According to r2SCAN shifted to the HSE06 gap, Rb2MgPd2O6 (No. 12) has a refractive index at 589 nm (perpendicular to the ab plane) of 2.11, a refractive index at 589 nm (along a) of 2.49 and a refractive index at 589 nm (along b) of 2.49.

At the r2SCAN level, PdSnTe (No. 61) shows a field gradient Vzz (Te) of 3.94 ×10²¹ V/m² and a field gradient's asymmetry (Te) of 0.74.